reaction Ru(CH2CHCHCH2)(PhEt)* → Ru(cyclo[C(CHCH3)CHCHCHCHCH])(CH2CHCHCH2)* + H* on Ru(10-11), PhEt: ethylbenzene by harmonic transition-state theory on rev-vdW-DF2 (remark: this method missed its lab check on barriers; a bond is so stretched that an adsorbate may be little more than its pieces) -> log10(k_rev/s⁻¹) at 300 °C, per site at unit coverages 2.9
reaction WOCl4* + Si* → WOCl3* + SiCl* on Si-terminated tetragonal WSi2(112) precovered with 12.1 O per nm², 1.24 nm² surface supercell by harmonic transition-state theory on RPBE//rev-vdW-DF2 (remark: the surface itself rearranges; the layer rearranges into a higher form than its reference, and a lower one may exist; an adsorbed state may be short-lived; the barrier may be far too high, as the path may not begin at the reactant's lowest pose; may include a further rebuilding of the surface; a lower path may have been missed) -> log10(k_rev/s⁻¹) at 300 °C, per site at unit coverages -21.4
reaction N2H4* + F* → NH2NH* + HF* on Rh(111) precovered with 9.9 F per nm², 1.01 nm² surface supercell by harmonic transition-state theory on r2SCAN+rVV10//rev-vdW-DF2 (remark: the same calculation in rev-vdW-DF2 missed its lab check on clean surfaces' barriers; an adsorbed state may be short-lived; the slab's lower magnetic state isn't used) -> log10(k_rev/s⁻¹) at 300 °C, per site at unit coverages 5.9
surface reaction NiCl2(ads) → NiCl(ads) + Cl(ads) on Al/Ni-terminated NiAl(110) with 22.4 Ni adatoms per nm², 0.94 nm² surface supercell by harmonic transition-state theory on optB88-vdW//rev-vdW-DF2 (remark: the same calculation in rev-vdW-DF2 missed its lab check on clean surfaces' barriers; the surface itself rearranges; the layer rearranges into a higher form than its reference, and a lower one may exist; an adsorbed state may be short-lived; the layer rearranges into a lower form than its reference; the saddle has no imaginary mode on a rigid slab; the program warned about an electronic state; the saddle is mainly another motion than the bond's breaking) -> log10(k_rev/s⁻¹) at 300 °C, per site at unit coverages 6.9
the reaction SiH4* → SiH3* + H* on Si-terminated tetragonal MoSi2(112) precovered with 1.8 C6H6 per nm², 1.65 nm² cell by harmonic transition-state theory on RPBE//rev-vdW-DF2 (remark: an adsorbed state may be short-lived) -> log10(k_rev/s⁻¹) at 300 °C, per site at unit coverages 3.4
reaction Cu(CH3CH(CH2)CH3)* + H* → Cu* + CH3CH(CH3)CH3* on Al/Cu-terminated η2-CuAl(001) (axes b < c < a) by harmonic transition-state theory on r2SCAN+rVV10//rev-vdW-DF2 (remark: the same calculation in rev-vdW-DF2 missed its lab check on barriers) -> log10(k_rev/s⁻¹) at 300 °C, per site at unit coverages 5.5
breakup of surface-bound SiHCl3 into an adsorbed SiCl3 fragment and one hydrogen adatom on the scandium/silicon-terminated (010) face of ScSi (c the shortest axis, b the longest) by harmonic transition-state theory on RPBE//rev-vdW-DF2 (remark: the path may rise further; it probably has a faster way to split; only an estimate, as no saddle converged; a reactant or product has no intact minimum; further bonds break past the saddle) -> log10(k_rev/s⁻¹) at 300 °C, per site at unit coverages 11.7
elementary step SiH4* → SiH3* + H* on the Si termination of Mo3Si(110) at 6.7 nm⁻² I precoverage, 1.35 nm² surface supercell by harmonic transition-state theory on rev-vdW-DF2 (remark: this method missed its lab check on clean surfaces' barriers; the layer rearranges into a higher form than its reference, and a lower one may exist) -> log10(k_rev/s⁻¹) at 300 °C, per site at unit coverages 9.1, log10(sr) at 300 °C, with sr the reactive sticking coefficient without blocking by the layer -8.6
the reaction SiH3CH3* → SiH2CH3* + H* on Si-terminated IrSi(011) (axes b < a < c) precovered with 5.1 F per nm², 1.57 nm² cell by harmonic transition-state theory on rev-vdW-DF2 (remark: this method missed its lab check on clean surfaces' barriers) -> log10(k_rev/s⁻¹) at 300 °C, per site at unit coverages -1.5
decomposition of surface-bound MoOF4 to surface-bound MoOF3 and F on Mo(110) with 10.7 coadsorbed O atoms per nm², 1.12 nm² surface supercell by harmonic transition-state theory on r2SCAN+rVV10//rev-vdW-DF2 (remark: the same calculation in rev-vdW-DF2 missed its lab check on clean surfaces' barriers; the layer rearranges into a higher form than its reference, and a lower one may exist; the layer has a lower arrangement that the search missed) -> log10(k_rev/s⁻¹) at 300 °C, per site at unit coverages 1.1
the reaction SiH2Cl2* → SiH2Cl* + Cl* on Si-terminated C54-TiSi2(111) precovered with 10.3 CH3 per nm², 1.36 nm² cell by harmonic transition-state theory on RPBE//rev-vdW-DF2 (remark: the surface itself rearranges; the layer rearranges into a higher form than its reference, and a lower one may exist; an adsorbed state may be short-lived; the layer has a lower arrangement that the search missed; the layer rearranges into a lower form than its reference; may include a further rebuilding of the surface; the barrier may be too low, as DFT didn't follow the whole path; may be too fast, as any rise to the separated fragments isn't counted) -> log10(k_rev/s⁻¹) at 300 °C, per site at unit coverages 2.4
the reaction HCl* → Cl* + H* on Ru/Si-terminated CsCl-type RuSi(110) precovered with 8.2 Cl per nm², 0.97 nm² cell by harmonic transition-state theory on RPBE//rev-vdW-DF2 (remark: the surface itself rearranges; the layer rearranges into a higher form than its reference, and a lower one may exist; the layer rearranges into a lower form than its reference; the layer has a lower arrangement that the search missed; the search may have missed a lower arrangement of the layer) -> log10(k_rev/s⁻¹) at 300 °C, per site at unit coverages 12.0